DFT results

Compound; Symmetry; Theory; Remark; Highest Γ-point phonon frequency [cm-1]
NiCuAl2; Fm-3m; PET-OMat-S (machine-learned potential); without LO-TO splitting; 303
VPd2; Cmcm; DFT-HSE06; "doubtful; without LO-TO splitting"; 228